DFT results

## K2Na(NH2)3 (space group P42/m)
r2SCAN meta-GGA results
static dielectric constant: 8.7

## CrSr2O4Cl (space group Pbcm), at 600 K
r²SCAN+U results
isochoric heat capacity: 2.23 MJ/(m³ K)

## Sr3GeSe4 (space group Pmm2)
r²SCAN and r²SCAN+rVV10 results
highest polar longitudinal frequency: 209 cm-1

## CuZn2P2O8 (space group P-1)
r2SCAN meta-GGA results
highest phonon frequency: 1173 cm-1
highest longitudinal phonon frequency at gamma: 1160 cm-1
mean phonon frequency: 464 cm-1
Debye temperature of the mean phonon frequency: 889 K
widest phonon gap: 274 cm-1
zero point energy: 86.2 meV/atom

## Cu2SrF8 (space group I-4)
r2SCAN meta-GGA results
isochoric specific heat at 298 K: 0.614 J/(g K)

## HfY2O5 (space group Cmcm), electrons
HSE06 + SOC results
Seebeck coefficient at 600 K (doping 1e+18 per cm³): -498 μV/K
Seebeck coefficient at 600 K (doping 1e+19 per cm³): -303 μV/K
Seebeck coefficient at 600 K (doping 1e+20 per cm³): -129 μV/K

## Al2SbAs (space group P-4m2)
r²SCAN+rVV10 and r²SCAN results
strongest infrared line: 335 cm-1
strongest infrared line's intensity: 755 km/mol
total infrared intensity: 1169 km/mol
highest polar longitudinal frequency: 365 cm-1

## SrIrO4 (space group Pbcm)
r2SCAN meta-GGA results
mean phonon frequency: 341 cm-1
Debye temperature of the mean phonon frequency: 654 K
widest phonon gap: 43 cm-1
zero point energy: 63.4 meV/atom
isochoric specific heat at 298 K: 0.339 J/(g K)

## epsilon-Cu15Si4
r2SCAN meta-GGA results
mean on site force constant (Cu): 112 N/m
mean on site force constant (Si): 140 N/m

## titanium aluminium carbide 312 (space group P6_3/mmc), electrons
HSE06 + SOC results
Seebeck coefficient at 300 K (doping 1e+18 per cm³): 8 μV/K
Seebeck coefficient at 300 K (doping 1e+19 per cm³): 8 μV/K
Seebeck coefficient at 300 K (doping 1e+20 per cm³): 8 μV/K
Seebeck coefficient at 300 K (doping 1e+21 per cm³): 2 μV/K

## MnGe (space group P6/mmm)
DFT (PBEsol) results
phonon-limited resistivity at 300 K: 23.0 μΩ cm

## NiSnOS (space group P-1)
r2SCAN meta-GGA results
remark: without LO-TO splitting
highest zone-center phonon frequency: 546 cm-1

## dilead trioxide (space group P2_1/c), electrons
r²SCAN + SOC results
highest power factor over relaxation time (300 K): 12 ×10¹⁰ W/(m K² s)
highest power factor over relaxation time (600 K): 24 ×10¹⁰ W/(m K² s)
highest power factor over relaxation time (900 K): 32 ×10¹⁰ W/(m K² s)

## AgSrF4 (space group I4/mcm), at 300 K
r2SCAN meta-GGA results
lattice thermal conductivity within one 100 nm grain (a): 2.0 W/(m K)
lattice thermal conductivity within one 100 nm grain (b): 2.0 W/(m K)
lattice thermal conductivity within one 100 nm grain (c): 2.6 W/(m K)

## GeAsP (space group P2_1)
HSE06 + SOC results
undoped conductivity over relaxation time (best conducting, 900 K): 0.0023 ×10¹⁸ per Ω m s
undoped conductivity over relaxation time (second, 900 K): 0.0016 ×10¹⁸ per Ω m s
undoped conductivity over relaxation time (third, 900 K): 0.0014 ×10¹⁸ per Ω m s

## MgSrH4 (space group Cmc2_1)
r2SCAN meta-GGA results
rms displacement at 298 K (Sr, a): 0.086 Å
rms displacement at 298 K (Sr, b): 0.137 Å
rms displacement at 298 K (Sr, c): 0.115 Å
rms displacement at 298 K (Mg, a): 0.099 Å
rms displacement at 298 K (Mg, b): 0.099 Å
rms displacement at 298 K (Mg, c): 0.097 Å